crystal; symmetry; case; functional; remark; ε⊥ (normal to the slip plane) at shear strain γ = 21% [%]; ε⊥ (normal to the slip plane) at shear strain γ = 24.5% [%]; ε⊥ (normal to the slip plane) at shear strain γ = 26.2% [%]; ε⊥ (normal to the slip plane) at shear strain γ = 28% [%]
O2Ti; I41/amd; anatase structure, shear on the (001) plane along [010], all other stress components relaxed; r2SCAN; past the first instability in r2SCAN; 5.7; 7.0; 7.8; 8.8